DFT results

DFT-r2SCAN run on Pt2Pd6V3 (space group No. 2) finished: V-projected spin moment magnitude from a calculation with spin-orbit coupling = 1.51 μ_B
r2SCAN+U run on BaPuO3 (space group Pnma) finished: Pu-projected spin moment magnitude from a calculation with spin-orbit coupling = 3.40 μ_B, total spin moment M_spin with spin–orbit coupling (SOC) = 3.85 μB per formula unit
DFT-r2SCAN run on AgRa2F6 (space group No. 64) finished: Ag-projected spin moment magnitude from a calculation with spin-orbit coupling = 0.56 μ_B, total spin moment M_spin with spin–orbit coupling (SOC) = 0.99 μB per formula unit
r2SCAN+U run on K2CoWO10P2 (space group No. 92) finished: Co-projected spin moment magnitude from a calculation with spin-orbit coupling = 2.62 μ_B
DFT-r2SCAN run on Ni2Pt4Cu3 (space group C2/m) finished: Ni-projected spin moment magnitude from a calculation with spin-orbit coupling = 0.94 μ_B, Pt-projected spin moment magnitude from a calculation with spin-orbit coupling = 0.21 μ_B, total spin moment M_spin with spin–orbit coupling (SOC) = 2.57 μB per formula unit
r2SCAN+rVV10 run on UAu2K2Te4 (space group No. 12) finished: U-projected spin moment magnitude from a calculation with spin-orbit coupling = 2.07 μ_B
r2SCAN+rVV10 run on YbKAsS4 (space group No. 11) finished: Yb-projected spin moment magnitude from a calculation with spin-orbit coupling = 0.15 μ_B
r2SCAN+U run on Tl2CuF8 (space group C2/m) finished: Cu-projected spin moment magnitude from a calculation with spin-orbit coupling = 0.80 μ_B
r2SCAN+U run on UCs3F8 (space group No. 186) finished: U-projected spin moment magnitude from a calculation with spin-orbit coupling = 0.78 μ_B, total spin moment M_spin with spin–orbit coupling (SOC) = 0.91 μB per formula unit
r2SCAN+U run on SnMn2CeO6 (space group No. 146) finished: Mn-projected spin moment magnitude from a calculation with spin-orbit coupling = 4.14 μ_B
r2SCAN+rVV10 run on TlPbSnBr6 (space group P-31c) finished: Sn-projected spin moment magnitude from a calculation with spin-orbit coupling = 0.22 μ_B
r2SCAN+U run on IrMnO4 (space group No. 30) finished: Mn-projected spin moment magnitude from a calculation with spin-orbit coupling = 2.91 μ_B, Ir-projected spin moment magnitude from a calculation with spin-orbit coupling = 0.40 μ_B, total spin moment M_spin with spin–orbit coupling (SOC) = 2.26 μB per formula unit